Calculated properties

Task: estimate the TM result for Ag2FeVS4 (silver iron vanadium sulfide) in Amm2 (remark: not the ground state).
Answer: magnetic moment 0.12 Bohr magnetons per atom

Q: What does vdW-DF give for Ni3In in P63/mmc?
A: The magnetic moment is 0.00 Bohr magnetons per atom.

Q: What does LDA give for TiPdAs (titanium palladium arsenide) in P-62m?
A: The magnetic moment is 0.05 Bohr magnetons per atom.

Q: What does r²SCAN give for BaVNiAs2 (barium vanadium nickel arsenide) in I-4m2 (on the lattice of BaVNiP2)?
A: The magnetic moment is 0.23 Bohr magnetons per atom.

Task: estimate the PBEsol+SOC result for MnFe2Al intermetallic in Fm-3m (on the lattice of MnFe2Ga).
Answer: magnetic moment 1.23 Bohr magnetons per atom
Experimentally, unstrained MnFe2Al (L2_1, Fm-3m) has a saturation moment per atom of 0.395 μB.

Q: What does PBE0 give for CdMnS2 (cadmium manganese sulfide) in Pmm2 (remark: not the ground state)?
A: The magnetic moment is 1.25 Bohr magnetons per atom.

Task: estimate the HSE06 result for Ba2MnZn2P2O2 in I4/mmm.
Answer: magnetic moment 0.55 Bohr magnetons per atom

Task: estimate the r2SCAN+SOC result for CuAu-type MnRh.
Answer: magnetic moment 2.10 Bohr magnetons per atom